Calculated properties

| formula | symmetry | theory | formation energy [eV per atom] |
|---|---|---|---|
| MoRuN2 | P6_3/mmc | PET-OMat-S (machine-learned potential) | 0.0 |